DFT results

r2SCAN on HSE06 geometries run on ordered Hf0.5Zr0.5O2 (Pc), W replacing Hf (W_Hf), polar orthorhombic phase, Hf and Zr in alternate (001) planes, charge -1, spin 3/2, about C1 symmetry, nucleus: O with 1 Hf at 2.03 Å and 2 Zr at 2.03 to 2.14 Å, 2.8 Å from the atom with the most spin (remark: the sign means little, as η is near 1) finished: quadrupole coupling eQVzz/h of ¹⁷O = 0.83 MHz
r2SCAN on HSE06 geometries run on monoclinic hafnium oxide (P2_1/c), Zr–N defect pair (Zr_Hf–N_i), charge +2, spin 1/2, about C1 symmetry, nucleus: O with 1 N at 1.36 Å and 3 Hf at 2.24 to 2.43 Å, 1.36 Å from the atom with the most spin finished: quadrupole coupling eQVzz/h of ¹⁷O = -11.9 MHz, net spin on the atom (in its Voronoi cell) = 0.115 electrons
r2SCAN on HSE06 geometries run on hexagonal La2O3 (P-3m1), Ge on La's site next to interstitial O, charge +2, spin 1/2, about C1 symmetry, nucleus: O with 1 Ge at 1.77 Å and 3 La at 2.64 to 2.65 Å, 2.71 Å from the atom with the most spin finished: quadrupole coupling eQVzz/h of ¹⁷O = -5.87 MHz, net spin on the atom (in its Voronoi cell) = 0.026 electrons
r2SCAN on HSE06 geometries run on periclase (magnesium oxide), Os replacing Mg (Os_Mg), charge +3, spin 3/2, about Oh symmetry, nucleus: O with 1 Os at 1.96 Å and 5 Mg at 2.17 to 2.33 Å, 1.96 Å from the atom with the most spin, mean of 6 alike finished: quadrupole coupling eQVzz/h of ¹⁷O = -3.91 MHz, net spin on the atom (in its Voronoi cell) = 0.152 electrons
r2SCAN on HSE06 geometries run on zircon-type hafnium silicate, B–N defect pair (B_Si–N_O), charge -1, spin 1/2, about Cs symmetry, nucleus: O with 1 B at 1.50 Å and 2 Hf at 2.10 to 2.18 Å, 2.56 Å from the atom with the most spin, mean of 2 alike finished: quadrupole coupling eQVzz/h of ¹⁷O = -3.77 MHz, net spin on the atom (in its Voronoi cell) = 0.022 electrons
DD-PBE0 on HSE06 geometries run on zincite (zinc oxide), Na–S defect pair (Na_Zn–S_O), charge 0, spin 1/2, about C3v symmetry, nucleus: O with 4 Zn at 1.96 to 1.98 Å, 3.21 Å from the atom with the most spin, mean of 3 alike (remark: this charge is never the stable one; the sign means little, as η is near 1) finished: quadrupole coupling eQVzz/h of ¹⁷O = -0.53 MHz
r2SCAN on HSE06 geometries run on rutile (titanium dioxide), Ga–Ga defect pair (Ga_Ti–Ga_Ti), charge -1, spin 1/2, about C2 symmetry, nucleus: O with 3 Ti at 1.94 to 2.00 Å, 2.74 Å from the atom with the most spin, mean of 4 alike (remark: this charge is never the stable one) finished: quadrupole coupling eQVzz/h of ¹⁷O = 1.47 MHz, net spin on the atom (in its Voronoi cell) = 0.027 electrons
r2SCAN on HSE06 geometries run on 2H-aluminum nitride, Li–O defect pair (Li_Al–O_N), charge +1, spin 1, about Cs symmetry, nucleus: O with 3 Al at 1.87 to 1.88 Å and 1 Li at 1.94 Å, part of the defect, 3.45 Å from the atom with the most spin finished: quadrupole coupling eQVzz/h of ¹⁷O = 2.41 MHz, net spin on the atom (in its Voronoi cell) = 0.003 electrons
r2SCAN on HSE06 geometries run on baddeleyite (zirconia), La–N defect pair (La_Zr–N_O), charge +1, spin 1/2, on the O site with 3 Zr at a mean 2.09 Å, about C1 symmetry, nucleus: O with 1 N at 1.38 Å and 3 Zr at 2.29 to 2.33 Å, 1.38 Å from the atom with the most spin finished: quadrupole coupling eQVzz/h of ¹⁷O = -11.6 MHz, net spin on the atom (in its Voronoi cell) = 0.130 electrons
r2SCAN on HSE06 geometries run on sapphire (alumina), Hf–N defect pair (Hf_Al–N_O), charge -1, spin 1/2, about C1 symmetry, nucleus: O with 4 Al at 1.85 to 1.98 Å, 3.36 Å from the atom with the most spin finished: quadrupole coupling eQVzz/h of ¹⁷O = 2.20 MHz, net spin on the atom (in its Voronoi cell) = 0.025 electrons
r2SCAN on HSE06 geometries run on α-quartz silica, Mg–Mg defect pair (Mg_Si–Mg_Si), charge -1, spin 1/2, about C1 symmetry, nucleus: O with 1 Si at 1.56 Å and 1 Mg at 1.88 Å, 2.49 Å from the atom with the most spin finished: quadrupole coupling eQVzz/h of ¹⁷O = -1.93 MHz, net spin on the atom (in its Voronoi cell) = 0.050 electrons
r2SCAN on HSE06 geometries run on beta-gallium oxide (C2/m), Cl–Zn defect pair (Cl_O–Zn_Ga), charge +1, spin 1/2, on the Ga site with 4 O at a mean 1.84 Å and the O site with 3 Ga at a mean 1.91 Å, about C1 symmetry, nucleus: O with 3 Ga at 1.88 to 2.08 Å, 2.34 Å from the atom with the most spin finished: quadrupole coupling eQVzz/h of ¹⁷O = -0.99 MHz, net spin on the atom (in its Voronoi cell) = 0.321 electrons
r2SCAN on HSE06 geometries run on InGaZnO4 (P2/m), Li on Zn's site next to W on In's site, Ga and Zn ordered in rows, charge +1, spin 1/2, on the In site with 6 O at a mean 2.19 Å, about C1 symmetry, nucleus: O with 1 W at 2.00 Å, 1 Zn at 2.06 Å and 2 In at 2.22 to 2.24 Å, 2.0 Å from the atom with the most spin (remark: sensitive to the k-mesh) finished: quadrupole coupling eQVzz/h of ¹⁷O = -0.81 MHz, net spin on the atom (in its Voronoi cell) = 0.047 electrons
r2SCAN on HSE06 geometries run on bixbyite In2O3 (Ia-3), Ge on In's site next to Zn on In's site, charge +1, spin 1/2, on the In site with 6 O at a mean 2.18 Å and the In site with 6 O at a mean 2.19 Å, about C1 symmetry, nucleus: O with 1 Zn at 2.19 Å and 3 In at 2.26 to 2.43 Å, with the most spin (remark: a lower, rearranged state exists) finished: quadrupole coupling eQVzz/h of ¹⁷O = -9.56 MHz, net spin on the atom (in its Voronoi cell) = 0.537 electrons
r2SCAN on HSE06 geometries run on rutile tin dioxide, Ga–Ta defect pair (Ga_Sn–Ta_Sn), charge +1, spin 1/2, about Cs symmetry, nucleus: O with 1 Ga at 2.16 Å and 2 Sn at 2.19 to 2.21 Å, with the most spin finished: quadrupole coupling eQVzz/h of ¹⁷O = -9.20 MHz, net spin on the atom (in its Voronoi cell) = 0.717 electrons
PBEsol on HSE06 geometries run on cubic yttrium oxide (Ia-3), Fe replacing Y (Fe_Y), charge -2, spin 3/2, on the Y site with 6 O at a mean 2.28 Å, about C1 symmetry, nucleus: O with 4 Y at 2.22 to 2.29 Å, 3.72 Å from the atom with the most spin (remark: the sign means little, as η is near 1) finished: quadrupole coupling eQVzz/h of ¹⁷O = 0.88 MHz